First-principles data

crystal; space group; case; method; remark; formation enthalpy [eV]
Cu2ZrSSeTe; P-1; neutral Se-on-Cu antisite (next to 1 Cu, 2 S, 2 Se and 2 Zr), 24-atom cell, from the pure elements; DFT (LDA); doubtful: it includes the strain energy of another functional's geometry; 1.3
hexagonal americium(III) chloride (AmCl₃); P6₃/m, No. 176; neutral Am vacancy, 24-atom cell, Cl-rich growth conditions; DFT (PBEsol); doubtful; 0.4
cubic Cs₂FeNiC₆N₆; Fm3̄m, No. 225; neutral N vacancy, 32-atom cell, μ_i = μ_i(pure element); MACE-MPA-0 (machine-learned potential); -; 3.3
rhombohedral Mg₃Hf₂; R3̄m, No. 166; neutral Hf vacancy, 35-atom cell, Mg-rich growth conditions; DFT (PBEsol); -; 2.4
monoclinic Sn₅GeSi₄; Cm, No. 8; neutral Ge on the Si site (next to 4 Sn), 30-atom cell, μ_i = μ_i(pure element); PET-MAD-S 1.6 (machine-learned potential); -; -0.3
trigonal Ca₃AuAl₃Ge₂; P31m, No. 157; neutral Ge on the Al site, 27-atom cell, μ_i = μ_i(pure element); hybrid DFT (HSE06); doubtful: it includes the strain energy of another functional's geometry; 0.7
monoclinic PbSnSSe; Pm, No. 6; neutral Pb on the Sn site (next to 3 Se), 32-atom cell, μ_i = μ_i(pure element); r²SCAN+rVV10+SOC; doubtful: it includes the strain energy of another functional's geometry; -0.1
tetragonal TaNbRu₅Co; P4/mmm, No. 123; neutral Nb on the Ta site, 32-atom cell, μ_i = μ_i(pure element); mBEEF; doubtful: it includes the strain energy of another functional's geometry; 0.2
orthorhombic Zr₃AlS; Cmcm, No. 63; neutral S interstitial, 30-atom cell, μ_i = μ_i(pure element); DFT (r2SCAN); -; -0.9
rhombohedral CdZn₆Se₇; R3m, No. 160; neutral Se vacancy (site 6 of 7), 42-atom cell, μ_i = μ_i(pure element); DFT (r2SCAN); -; 3.8
tetragonal Ni₃Zn; I4/mmm, No. 139; neutral Ni vacancy (site 3 of 3), 32-atom cell, Ni-rich growth conditions; DFT (PBEsol); -; 1.5
Mo2SSeTe2; Pm; neutral Cu interstitial, 36-atom cell, from the pure elements; PET-MAD-S 1.6 (machine-learned potential); doubtful: it includes the strain energy of another functional's geometry; 0.9
trigonal Ba₃ScFe₂O₉; P3̄m1, No. 164; neutral Fe vacancy, 30-atom cell, μ_i = μ_i(pure element); rMS-RPBEl; doubtful: it includes the strain energy of another functional's geometry; 6.8
hexagonal La₃CdAlS₇; P6₃, No. 173; neutral Al interstitial, 24-atom cell, μ_i = μ_i(pure element); AM05; doubtful: it includes the strain energy of another functional's geometry; 2.3
monoclinic InGa₃Al₂P₆; C2, No. 5; neutral In on the Al site, 36-atom cell, μ_i = μ_i(pure element); DFT (PBEsol); -; 0.9
monoclinic Pt₇Ni₅; P2/m, No. 10; neutral Ni on the Pt site (next to 7 Ni and 5 Pt), 24-atom cell, Pt-rich growth conditions; PET-OMat-S (machine-learned potential); -; 0.3